First-principles data

RPBE ΔSCF on r²SCAN+rVV10 geometries predicts that a surface Mo atom (bonded to 10 Mo, and to 2 C and Co of the adsorbate; 0.1 Å below the adsorbate-free surface's top heavy atom; one of 2 alike) beside intact adsorbed dicobalt hexacarbonyl tert-butylacetylene on clean Mo(110) (adsorbed at an areal density of 0.65/nm²) (remark: its lab check passed, but had no case like this; partly dissociated, with a bond stretched by over 18%) has a Mo 3d5/2 binding energy (referenced to the Fermi level, calibrated to one measured line) of 227.41 eV and a ΔE_B(Mo 3d5/2) relative to the substrate line of -0.49 eV.